DFT results

Ta3MoAu2 (space group Amm2) by r2SCAN meta-GGA (remark: doubtful: the cell and its end members may not have kept one structure) → mixing energy relative to Ta2Au and Mo2Au in the Fmmm structure -39.71 meV per atom